- diffusion of the pair of substitutional Ag and a vacancy on Ru sites along the Σ3 (112)[1-10] symmetric tilt grain boundary in CsCl-type RuAl: PBEsol (remark: not checked against measurements) segregation energy from the same defect in bulk RuAl (negative if bound) -0.71 eV